Computed values

the sublimation Mn2(CO)10(s) → Mn2(CO)10(g), molecular crystal, space group C2/c, 2 formula units per primitive cell
functional: rev-vdW-DF2
remark: this method missed its lab check on differences between like compounds
vibrational zero-point energy of the vapour relative to the solid: -3.9 kJ/mol